Crystal & Space group & Case & Functional & Density of states within about 0.4 eV of the Fermi level [states/eV per atom] \\
\hline
TiCu₂Ge & No. 123 & Si_Ge defect, dopant: Si, 25% & MS1 & 0.538 \\